Computed values

r2SCAN run on zincblende silicon carbide, W_C, q = +2, with off-site relaxation of the tungsten atom finished: on-site force constant of W along the softest direction = 17.7 eV/Å², on-site IFC of W (intermediate axis) = 37.0 eV/Å², on-site force constant of W along the stiffest direction = 37.0 eV/Å²